gas-phase electron-impact dissociative ionization SnH₂I₂ + e⁻ → H⁺ + SnHI₂ + 2e⁻
functional: PBE0-D3(BJ)//ωB97X-D3(BJ)
remark: not checked against measurements
minimum energy thermochemically required for the reaction at 0 K: 16.39 eV

a free-standing (100) film of 2 cation layers cut from antipolar orthorhombic (Pbca) ZrO2, indexed on a 10.1 × 5.3 × 5.1 Å cell, bare
functional: r²SCAN+rVV10
remark: not checked against measurements
average Bader charge per cation in cation layer 1 from each surface, both sides averaged: 2.57 e

indium gallium zinc oxide in P2/m, oxygen–gallium divacancy (v_O–v_Ga), cations ordered, O site, first shell of 2 Ga + 2 Zn with mean distance 1.99 Å, m_tot = 1 μB at q = +2 and 2 μB at q = +1, metastable (not lowest-energy) state at q = +2
functional: hybrid DFT (HSE06)
remark: may be a broken-symmetry spin state; one charge is never the lowest (negative U); such barriers missed their lab check, and real ones can be far lower
electron capture barrier E_b (classical, CCD, initial charge state q = +2): 1.41 eV
classical h⁺ capture barrier (CCD curve crossing, q_initial = +1): 0.11 eV

elementary step SiHCl₂* + * → SiHCl* + Cl* on NiSi₂(111) with Si termination
functional: r²SCAN+rVV10//rev-vdW-DF2
remark: the same calculation in rev-vdW-DF2 missed its lab check
E_a from the adsorbed reactant: 0.84 eV

β-Si3N4(0001) with 6.0 NH2 and 6.0 NH per nm², etch step (*N)2(*NH)SiCl + HF(g) → (*N)2(*NH)SiF + HCl(g) (HF replacing Cl), 1.50 nm² cell
functional: HSE06-D3(BJ)//r²SCAN+rVV10
remark: r2SCAN+rVV10 missed its lab check on barriers
intrinsic activation barrier (referenced to the adsorbed reactants): 1.57 eV
transition-state energy relative to the separated reactants: 1.09 eV
reverse activation barrier with respect to the adsorbed final state: 1.90 eV

gaseous Mo(CH3O)(OH)Cl2
functional: ωB97M-V//ωB97X-D3(BJ)
GS spin multiplicity: 3

wurtzite ZnO in P63mc, vacancy of O next to interstitial H, net spin 1 μB at charge +2 and 0 μB at charge +1, in a metastable form at charge +1
functional: DD-r²SCAN
remark: one charge is never the lowest (negative U); the pair isn't bound at some charges; from an extrapolated curve; such barriers missed their lab check, and real ones can be far lower
classical h⁺ capture barrier (CCD curve crossing, q_initial = +1): 0.02 eV

isolated neutral Ge–Hg atom pair, lowest-energy electronic state found
functional: scalar-relativistic r²SCAN
HOMO energy at 0.8 Å: -6.22 eV
HOMO energy at 0.9 Å: -6.18 eV
HOMO energy at 1 Å: -5.29 eV
HOMO energy at 1.1 Å: -5.58 eV
HOMO energy at 1.2 Å: -5.81 eV
HOMO energy at 1.3 Å: -5.59 eV

breakdown of BHN(CH₃)₂ already adsorbed on molybdenum (110) into N(CH₃)₂* and BH*
functional: RPBE//rev-vdW-DF2
E_a from the adsorbed reactant: 1.36 eV

surface reaction WO₂F_ads → WO₂_ads + F_ads on single-crystal W(110)
functional: RPBE//rev-vdW-DF2
remark: this method puts whole depositions too far uphill
reaction energy E_rxn, non-interacting separate adsorbates: 0.16 eV

bare RuAl(110), O atom (bonded to C, and to Al and Ru of the surface) of intact adsorbed acetic acid, coverage 1.00 per nm²
functional: r²SCAN ΔSCF on r²SCAN+rVV10 geometries
remark: its lab check passed, but had no case like this
O 1s binding energy (referenced to the Fermi level, calibrated to one measured line): 531.47 eV

unsupported (011) nanosheet comprising 8 cationic layers of orthorhombic Pca21-Hf₀.₅Zr₀.₅O₂, polarization along the c axis, alternating Hf/Zr layers, coverage of 2 H₂O per 37 Å² on each surface
functional: r²SCAN+rVV10
remark: not checked against measurements; it may have no barrier to the lower form; only metastable
avg. OH–cation bond length (CN 2, negative polar face): 2.19 Å
average Bader charge q_B of OH bridging 2 cations on the negatively polarised face: -0.71 e
d_avg(H₂O–cation) for 1-coordinate H₂O at the negative polar surface: 2.24 Å
mean net charge from Bader analysis of H₂O with 1 cation neighbour on the polarisation's negative face: 0.03 e

polar orthorhombic (Pca21) ZrO2 with Y on 6.25% of the cation sites, Si on 3.12% of the cation sites and compensating vacancies on 1.56% of the O sites, stress-free, one quasi-random Zr29Y2SiO63 cell
functional: r²SCAN+rVV10
Z*(Y), mean: 4.03 e
Z*(Zr), mean: 5.34 e
Z*(Si), mean: 3.86 e
Z*(O), mean: -2.65 e

on Ir(211), the step SiHOC(CH₃)(CHC(CH₃)(O))(a) → acac(a) + SiH(a), acac: acetylacetonate
functional: rev-vdW-DF2
remark: this method missed its lab check
E_a from the adsorbed reactant: 0.52 eV

O-vacancy defect in an a-In-Ga-O film composition of In:Ga = 2:1 (atomic), 4-site average, 1 In + 2 Ga around O
functional: hybrid DFT (HSE06)
remark: a learned potential made the glass; not checked against measurements; the RPA puts such levels lower in energy; leaves out sites that trap nothing; some of its traps are shallow in r2SCAN, and may ionise in a larger cell
charge-state transition level (+2/0) under the CBM: -0.76 eV
E_CBM − E(+2/0) with both charge states at the same site: -0.55 eV

the reaction Rh(acac)* → Rh* + acac* on Rh(211), acac: acetylacetonate
functional: r²SCAN+rVV10//rev-vdW-DF2
remark: this method puts whole depositions too far uphill; the slab's lower magnetic state isn't used
reaction energy E_rxn, non-interacting separate adsorbates: 0.03 eV

polar orthorhombic (Pca21) ZrO2 with Gd on 6.25% of the cation sites and compensating vacancies on 1.56% of the O sites, (001) film at 0% biaxial strain, one quasi-random Zr30Gd2O63 cell, uniform polarization reversal with oxygen crossing the cation planes, through Pbcm
functional: r²SCAN+rVV10
average relative displacement of anions and cations on polarization reversal: 0.738 Å
average dynamical charge per anion along the switching path: -2.01 e

K_i in amorphous Ta₂O₅, defect charge +1, ensemble average over cells
functional: DFT (r2SCAN)
remark: a learned potential made the glass
Bader charge of K at the transition state of migration: 0.83 e
transition-state total magnetic moment for migration: 0 Bohr magnetons
d_NN(K) at the migration transition state: 2.39 Å
network deformation energy of the glass in the activated state of the diffusion hop: 1.79 eV

freestanding (110)-oriented film of rocksalt MgO (Fm-3m, 10 cation layers thick), 2×2 supercell, 5 HF adsorbed on each surface per 50 Å² cell
functional: r²SCAN+rVV10
remark: not checked against measurements
ECN of cation layer 1 from each surface, averaged over the two sides: 5.3
ECN of cation layer 2 from each surface, averaged over the two sides: 5.9
ECN of cation layer 3 from each surface, averaged over the two sides: 6.0
ECN of cation layer 4 from each surface, averaged over the two sides: 6.0
ECN of cation layer 5 from each surface, averaged over the two sides: 6.0

amorphous SiO₂ with a free OH density of 1.4 nm⁻², etch step (*O)3Si(OH) + HF(g) + H2O(g) → (*O)3SiF + H2O(g) + H2O(g) (HF replacing OH, with H2O as the proton's relay), scission of the 1.62 Å bond at the Si with starting Si-O bonds of 1.62, 1.64, 1.64 and 1.66 Å, in-plane cell area 1.45 nm²
functional: HSE06-D3(BJ)//r²SCAN+rVV10 with a ωB97M-V cluster correction
remark: r2SCAN+rVV10 missed its lab check on barriers; one patch of a glass that a learned potential made; one site of one small amorphous model; other bonds change too; the surface is metastable, as it has a lower form
transition-state energy relative to the separated reactants: -0.29 eV
reverse activation barrier with respect to the adsorbed final state: 0.85 eV
overall reaction barrier, taken as the greatest climb from any state to a later one on the energy profile including desorption: 0.75 eV

cubic boron monoarsenide in F4̄3m, La substituting for B
functional: DD-RSH-CAM
highest stable charge q: 1 e
lowest stable charge state: 0.00 e

amorphous silicon oxycarbide with 9% C and no H (modelled as Si42C10O64), reaction Si-O + H2 → Si-H + H-O of one molecule with one Si-O bond, at one 1.61 Å bond picked as typical, with the attacked Si bonded to 4 O, and the leaving O to 2 Si at an angle of 121° to the bond
functional: PBE0-D3(BJ) on r²SCAN+rVV10 geometries
remark: the same calculation in r2SCAN+rVV10 missed its lab check on reaction energies; the glass is a bond-switching model; the attacked bond doesn't fully break
ΔE_rxn (vs. free molecule + empty glass, negative = favourable): 1.49 eV

sinoite (disilicon dinitride oxide), missing O atom, spin-1/2 center with charge -1 and roughly C1 symmetry
functional: DD-PBE0 on HSE06 geometries
summed spin population Σρ(N): 0.26 electrons
summed spin population Σρ(O): 0.07 electrons
summed spin population Σρ(Si): 0.68 electrons

non-crystalline In-Zn oxide of metal composition In:Zn = 1:3, Zn atom (bonded to 4 O; 2.63 Å from the defect) at interstitial H (charge -1; as H on metal; nearest metals Zn at 1.7 Å, Zn at 1.7 Å, Zn at 2.6 Å, In at 3.0 Å and Zn at 3.1 Å)
functional: DFT (r2SCAN)
remark: such values missed their lab check; a learned potential made the glass; usually not the lowest form at this charge; includes a lasting rearrangement of the glass
⁶⁷Zn quadrupole coupling constant (C_Q): 16.2 MHz
EFG asymmetry parameter η: 0.71

gaseous GeClI, name: chloroiodogermylene
functional: ωB97M-V without VV10//ωB97X-D3(BJ)
remark: not checked against measurements
isotropic static electronic polarizability: 12.5 Å3

dissociative electron attachment to gas-phase TaF₃Cl yielding F⁻ and TaF₂Cl
functional: PBE0-D3(BJ)//ωB97X-D3(BJ)
remark: not checked against measurements
minimum energy thermochemically required for the reaction at 0 K: 2.54 eV

Cd1 Ru1 Y4 in F4̄3m, relaxed using the r2SCAN functional
functional: LAK + Boltzmann transport with a constant relaxation time
remark: the same calculation in r2SCAN missed its lab check on Hall coefficients for a constant mean free path
ordinary Hall effect (OHE) coefficient at 295 K (weak field, negative for electrons): 12.4 ×10⁻¹⁰ m³/C

Al adatom layer on the (111) face of platinum, lateral cell area: 1.29 nm²
functional: RPBE//rev-vdW-DF2
remark: not checked against measurements
integral formation energy per adsorbate at 14.8 nm⁻², Al(s) reference: -0.91 eV
integral formation energy per adsorbate at 15.5 nm⁻², Al(s) reference: -0.77 eV

gas-phase dissociative electron attachment e⁻ + WEtCl5 → WCl5⁻ + C2H5
functional: B2GP-PLYP-D3(BJ)//ωB97X-D3(BJ)
remark: not checked against measurements
minimum energy thermochemically required for the reaction at 0 K: -2.18 eV

amorphous HfO₂ with 6.7×10¹⁴ OH/cm², tetrakis(dimethylamido)hafnium adsorbed on a full inhibitor layer of 2,2,6,6-tetramethyl-3,5-heptanedione (enol) (bound by Hthd + OH* → C11H19O2* + H2O; 1.7 per nm²), 1.19 nm² supercell, gas pressure 10 Pa
functional: transition-state theory on r²SCAN+rVV10
remark: not checked against measurements; one patch of a glass that a learned potential made; with estimated vibrations
log10 of the equilibrium fractional coverage by the intact molecule at 250 °C, ignoring reactions: -9.8

bulk CsCl-type NiAl, no applied stress
functional: r²SCAN+rVV10
remark: not checked against measurements
lattice constant a: 2.857 Å

an extra Rh atom in amorphous Hf41Si11N48, relaxed from the largest voids, mean over sites
functional: PBEsol on r²SCAN geometries
remark: not checked against measurements; a learned potential made the glass
solution energy with respect to elemental bulk Rh: -0.69 eV